DFT results

[r2SCAN] TaNbWSi6 in P2: density of states within about 0.2 eV of the Fermi energy = 0.271 states/eV per atom
[PW91] Na₂Hg₂CTe in P-6m2, hexagonal (remark: doubtful: it relaxed to a cell whose proportions differ from the given one's by over 8%): density of states within about 0.2 eV of the Fermi energy = 0.508 states/eV per atom
[PBEsol] corundum vanadium sesquioxide in R-3c, rhombohedral (remark: doubtful): density of states within about 0.2 eV of the Fermi energy = 0.303 states/eV per atom, spin polarisation in the vicinity of the Fermi level = 19.77 %
[PBEsol] CoNiB in Fmmm: density of states within about 0.2 eV of the Fermi energy = 0.799 states/eV per atom, spin polarisation in the vicinity of the Fermi level = -16.05 %, max. atomic spin moment ms = 0.573 Bohr magnetons
[WC] C15 ZrFe₂ in Fd-3m, cubic: density of states within about 0.2 eV of the Fermi energy = 0.807 states/eV per atom, spin polarisation in the vicinity of the Fermi level = -13.86 %, max. atomic spin moment ms = 1.819 Bohr magnetons; vs experiment: ordered moment = 1.56 μB (MgCu2 type, for Fe)
[LDA] La2FeAlO6 in P4/mmm: density of states within about 0.2 eV of the Fermi energy = 0.315 states/eV per atom, max. atomic spin moment ms = 1.029 Bohr magnetons
[PBE] InAu3O2 in R-3m: density of states within about 0.2 eV of the Fermi energy = 0.017 states/eV per atom
[PBE] RhCo₃ in P-6m2, hexagonal: density of states within about 0.2 eV of the Fermi energy = 1.022 states/eV per atom, ⟨vF⟩ = 3.185 10⁵ m/s, spin polarisation in the vicinity of the Fermi level = -42.69 %, max. atomic spin moment ms = 1.824 Bohr magnetons, E − E(Cmmm) = -7.01 meV per atom
[LDA] Nb2SSe2Te in P3m1, +1% biaxial strain in the (0001) plane, other dimensions held: density of states within about 0.2 eV of the Fermi energy = 0.972 states/eV per atom
[r2SCAN+D3(BJ)] cinnabar-phase mercury selenide (remark: doubtful): density of states within about 0.2 eV of the Fermi energy = 0.400 states/eV per atom
[r2SCAN] tetragonal strontium disilicide: density of states within about 0.2 eV of the Fermi energy = 0.272 states/eV per atom, shear modulus (VRH average) = 39.52 GPa, E_Hill = 96.53 GPa, E − E(P4332) = 11.93 meV per atom, Poisson's ratio νH in the Hill approximation = 0.221, longitudinal sound velocity vl (polycrystalline) = 5.623 km s⁻¹
[revPBE] SiGe in I-4m2, tetragonal: density of states within about 0.2 eV of the Fermi energy = 0.359 states/eV per atom, ⟨vF⟩ = 13.26 10⁵ m/s
[RPBE] NbPtSSe₃ in P3m1, trigonal: density of states within about 0.2 eV of the Fermi energy = 0.481 states/eV per atom
[LDA] Ni₃Sn₄ in C2/m, monoclinic, (100)-plane biaxial strain: -3%: density of states within about 0.2 eV of the Fermi energy = 0.353 states/eV per atom, strain energy per atom = 21.51 meV per atom, average in-plane normal stress (+ tensile, − compressive) = -6.891 GPa
[r2SCAN] Pd3CoB4 in Pm, on the lattice of Fe3CoB4: density of states within about 0.2 eV of the Fermi energy = 0.380 states/eV per atom
[PBEsol] TaC in F-43m, +4.5% shear strain between [001] and [110]: density of states within about 0.2 eV of the Fermi energy = 0.365 states/eV per atom, ⟨vF⟩ = 6.857 10⁵ m/s, strain energy per atom = 7.726 meV per atom, τ = 3.966 GPa
[PBEsol] In (indium) in I-43d, cubic, -3% (001) biaxial strain, out-of-plane dimension fixed (remark: doubtful: the k-mesh, or the interpolation on it, may be too coarse): density of states within about 0.2 eV of the Fermi energy = 0.454 states/eV per atom
[WC] Zn₅Ga in P-6m2, hexagonal, -4.5% strain along [1-100], no Poisson relaxation (remark: doubtful: the k-mesh, or the interpolation on it, may be too coarse): density of states within about 0.2 eV of the Fermi energy = 0.235 states/eV per atom
[PBEsol] Co₃NiGe₄ in R3, rhombohedral, same cell size and shape as Co₃NiSi₄: density of states within about 0.2 eV of the Fermi energy = 0.387 states/eV per atom
[PBE] PdNiAs in P-62m, hexagonal, uniaxial strain ε = +1.2% along [11-20]: density of states within about 0.2 eV of the Fermi energy = 0.682 states/eV per atom, strain energy per atom = 0.516 meV per atom, longitudinal stress in uniaxial tension (+) or compression (−) = 1.015 GPa
[LDA] KCd4As3 in R-3m: density of states within about 0.2 eV of the Fermi energy = 0.041 states/eV per atom
[PBE] Cu₂AlSe₂ in I4/mmm, tetragonal: density of states within about 0.2 eV of the Fermi energy = 0.379 states/eV per atom
[PBEsol] BP (boron phosphide) in P6₃/mmc, hexagonal: density of states within about 0.2 eV of the Fermi energy = 0.263 states/eV per atom, ⟨vF⟩ = 10.47 10⁵ m/s, total energy per atom referenced to the zinc-blende (B3) structure = 1114 meV per atom
[rev-vdW-DF2] NaAg₄Sb₂ in R-3m, rhombohedral, uniaxial strain ε = +1.5% along [1-100]: density of states within about 0.2 eV of the Fermi energy = 0.310 states/eV per atom, strain energy per atom = 0.581 meV per atom, longitudinal stress in uniaxial tension (+) or compression (−) = 0.519 GPa